Calculated properties

With HSE06, we obtain for a defect pair of an As-for-Si substitution and F in an interstitial position (As_Si–F_i) in alpha-quartz silica (P3_221, trigonal) (charge -1, spin 1/2, about C1 symmetry, nucleus: O with 2 Si at 1.61 to 1.63 Å, 4.24 Å from the atom with the most spin) (remark: this charge is never the stable one) a N_p↑ − N_p↓ in the atom's PAW sphere of 0.009 electrons. With r2SCAN with a full core hole, we obtain for an O atom (neighbours Zn at 2.09 Å (which has 5 O), Ga at 2.11 Å (5 O), In at 2.14 Å (5 O), In at 2.18 Å (5 O)) in non-crystalline InGaZnO4 (defect-free quenched configuration #2, spectral broadening 1 eV, measured ZnO peak used as the energy calibration standard) (remark: such values missed their lab check; a learned potential made the glass) an O K-edge XANES onset energy at σ = 0.25 Mb of 531.66 eV, a centre of gravity of the oxygen K-edge X-ray absorption spectrum over 528–548 eV of 538.40 eV, an O K-edge XANES peak energy (peak 1 of 5) of 533.0 eV, an energy of the 2nd of 5 maxima in the oxygen K-edge X-ray absorption spectrum of 534.7 eV, an O K-edge XANES peak position (peak 3 of 5) of 537.2 eV and an O K-edge XANES peak energy (peak 4 of 5) of 540.3 eV. Calculations on CH2C(CH2)CHO on Ru(0001) with optB88-vdW//rev-vdW-DF2 (remark: the same calculation in rev-vdW-DF2 missed its lab check) yield a reaction energy to form it from the gases CH4, H2O and H2 of 2.91 eV. With r2SCAN on r2SCAN+rVV10 geometries, we obtain for 180° domain wall on (100) in ferroelectric orthorhombic Pca2_1 Hf0.5Zr0.5O2 with W substituted for Hf at the wall (with the tetragonal pattern reversed and the polar layers in register, cations ordered in planes that alternate along c, charge +2, defect at (0, 0, 0) of the non-polar parent's cell, one defect per 51 Å² of wall) (remark: not checked against measurements; uncorrected for its images' field, which can attract the wall) a trapping energy of the defect at the domain wall, positive if attractive of 0.169 eV and a magnitude of the energy change of the defect from one domain to the other of 0.006 eV. With PBEsol + non-self-consistent spin-orbit coupling on rescaled r2SCAN geometries, we obtain for a free-standing 2.28 nm thick (001) film of TaP (I41md) (16 atomic layers, unlike faces with the top one Ta-terminated, 300 K, current along the less conductive in-plane <100> axis) (remark: not checked against measurements; functionals differ widely on its moments) a conductance per unit width in the ballistic limit (Fermi energy shifted by -0.2 eV) of 11.2 G₀/nm, a conductance per unit width in the ballistic limit (Fermi energy shifted by -0.1 eV) of 9.57 G₀/nm, a conductance per unit width in the ballistic limit (Fermi energy shifted by +0.1 eV) of 7.08 G₀/nm and a conductance per unit width in the ballistic limit (Fermi energy shifted by +0.2 eV) of 5.73 G₀/nm. With HSE06 on r2SCAN geometries, we obtain for an O atom (bonded to 3 In and 1 Zn; 3.96 Å from the defect) at interstitial H (charge +1; as a hydroxyl; nearest metals Zn at 2.3 Å, Zn at 2.3 Å, In at 2.6 Å, Ga at 2.8 Å and In at 3.0 Å) in amorphous In-Ga-Zn-O (In:Ga:Zn = 2:1:1) (remark: such values missed their lab check; a learned potential made the glass) a nuclear quadrupole coupling constant C_Q of ¹⁷O of -3.14 MHz. With ωB97X-D3(BJ), we obtain for gaseous Co(MeCp)(CO)2 (name: dicarbonyl(methylcyclopentadienyl)cobalt) a vibrational zero-point energy of 3.554 eV. Calculations on the reaction Zn* + 2 HCl(g) + TMEDA(g) → Zn vacancy holding 2 H + ZnCl2(TMEDA)(g) (TMEDA = tetramethylethylenediamine) at a top Zn atom (originally bonded to 3 O) on bare wz-ZnO(10-10) (surface unit cell of 1.34 nm²) with ωB97M-V//r2SCAN+rVV10 (remark: not checked against measurements) yield an overall ΔE per removed atom of -3.17 eV. With PBEsol ΔSCF on r2SCAN+rVV10 geometries, we obtain for an O atom (in C5H9O2; bonded to C, and to Hf of the surface; one of 2 alike) of reacted tBuCOOH (split into C5H9O2 (on Hf) and H (on O)) on a-HfO2 with OH coverage of 6.7 nm⁻² (coverage 0.84 × 10¹⁴ cm⁻²) (remark: not checked against measurements; one small patch, and a learned potential made the glass; other products may be lower) a core-level O 1s binding-energy shift (relative to O bonded to C in gaseous tBuCOOH) of -1.67 eV. With RPBE on rescaled r2SCAN geometries, we obtain for B interstitial migration in nickel monosilicide (NiSi) (Pnma, orthorhombic) (remark: not checked against measurements; a lower path may have been missed) a migration barrier for 3D diffusion without ZPE correction of 1.31 eV and a migration energy E_m for three-dimensional diffusion including r2SCAN ZPE of 1.32 eV. Calculations on the reaction B-O + H2 → B-H + H-O of one molecule with one B-O bond in Si28B6P4O75 model of BPSG with three B and two P for every 14 Si (minimum encountered when sampling such bonds) with r2SCAN on r2SCAN+rVV10 geometries (remark: barely checked against measurements; the glass is a bond-switching model; probably about 0.2 eV too low, to judge by coupled cluster on molecules; the attacked bond doesn't fully break) yield a barrier height ΔE‡ relative to the infinitely separated molecule and glass of 0.95 eV. With optB88-vdW//rev-vdW-DF2, we obtain for the reaction TiH(NH2)F* → Ti(NH2)F* + H* on N/Ti-terminated TiN(100) (remark: the same calculation in rev-vdW-DF2 missed its lab check) a forward barrier E_a,fwd, referenced to the adsorbed reactant of 1.15 eV. Calculations on CHCHCCCHCHC on Ir(211) with r2SCAN+rVV10//rev-vdW-DF2 (remark: the same calculation in rev-vdW-DF2 missed its lab check) yield a formation energy ΔE_f with respect to gaseous CH4 and H2 of 7.20 eV. Calculations on a Ga atom (neighbours O at 1.82, 1.82, 1.84 and 1.88 Å; nearest metal Zn at 3.15 Å) in amorphous In-Ga-Zn-O (In:Ga:Zn = 5:1:6) (defect-free quenched configuration #4) with r2SCAN (remark: not checked against measurements; a learned potential made the glass) yield an initial-state gallium 1s core-electron binding energy minus its mean value in the film without defects of 0.04 eV. Calculations on polar orthorhombic (Pca21) HfO2 with Al on 3.12% of the cation sites, Sc on 3.12% of the cation sites and compensating vacancies on 1.56% of the O sites (stress-free, one quasi-random Hf30AlScO63 cell, uniform polarization reversal with oxygen crossing the cation planes, through Pbcm) with HSE06 on r2SCAN+rVV10 geometries (remark: not checked against measurements) yield a ferroelectric switching energy barrier of 207.6 meV per formula unit. Calculations on Mg in an interstitial position (Mg_i) in α-tin monoxide (P4/nmm, tetragonal) with r2SCAN+rVV10 with HSE06 band edges (remark: a lower state may be missing; a further charge may be stable; this method missed its lab check) yield a lowest value of q among the stable charge states of 0.00 e. With r2SCAN+rVV10//rev-vdW-DF2, we obtain for MoO(OH)* → MoO2* + H* on the Si-terminated Mo3Si(110) surface (remark: this method puts whole depositions too far uphill) a ΔE_r (each adsorbed species calculated separately) of -0.29 eV. With ωB97M-V//r2SCAN+rVV10, we obtain for the etch reaction CoCl2(s) + 2 CH3CN(g) → CoCl2(CH3CN)2(g) of periodic bulk crystal of CoCl2 (R-3m) (remark: only r2SCAN+rVV10 has a lab check's verdict) an overall ΔE per removed atom of 0.78 eV. With transition-state theory on rev-vdW-DF2//r2SCAN+rVV10 (no better than guessing on published processes), we obtain for the initial uptake of MoCl5 after the inhibitor bis(dimethylamino)dimethylsilane (100 Pa; a full layer wherever it stays) on bare Pt(111) versus amorphous SiO2 with 4.1 OH per nm² (precursor at 10 Pa) (remark: this method missed its lab check on sticking probabilities; first steps on ideal surfaces, not a film's selectivity; one patch of a glass that a learned potential made; the slab has a lower form; this approach missed its lab check on selectivity; uptake on Pt(111) may be too high) a log10 of the uptake rate ratio of Pt(111) to SiO2 at 250 °C of 9.2. With rev-vdW-DF2, we obtain for CH3OH* → CH2OH* + H* on the Si-terminated NiSi2(111) surface (remark: this method missed its lab check) a forward barrier E_a,fwd, referenced to the adsorbed reactant of 1.68 eV and an E_TS − E(gas-phase reactant) of 1.20 eV. With r2SCAN, we obtain for a Li-for-Si substitution (Li_Si) in zinc-blende GeSi (remark: this charge state isn't settled) a shortest Li–Ge separation, defect charge -1 of 2.32 Å and a displacement of Li from the lattice site in charge state -1 of 0.26 Å. With r2SCAN+rVV10, we obtain for the reaction BuSH → SBu* + H* (by S-H scission; BuSH = butanethiol) on bare C54-phase TiSi2(001) (1.57 nm² surface unit cell) (remark: the slab has a lower form) a S–H separation at the saddle point for the bond that breaks of 1.60 Å, a lower limit of the transition-state imaginary frequency of 754 cm⁻¹ and a ZPE contribution to the energy of the transition state measured from the separated reactants of -0.09 eV. With rev-vdW-DF2, we obtain for the dissociation of adsorbed HCOOH into adsorbed HCOO and H on Cl-precovered Mo(110) (8.9 Cl atoms per nm²) (1.12 nm² surface supercell) (remark: this method missed its lab check on clean surfaces' barriers; the layer rearranges into a higher form than its reference, and a lower one may exist; it binds differently on the clean surface) a TS energy shift, covered minus clean surface, gas-referenced of 1.35 eV. Calculations on the reaction SiH2Cl2(g) → SiH2Cl* + Cl* (dissociative adsorption) at the two atoms of one dimer (bare Si and bare Si) on Si(001)-(2×1) with all other surface sites capped by Cl (surface cell area 2.36 nm²) with rev-vdW-DF2//r2SCAN+rVV10 (remark: not checked against measurements) yield an energy of adsorption before reaction, with negative values for bound states of -0.64 eV and an energy of the product relative to the separated reactants of -2.09 eV.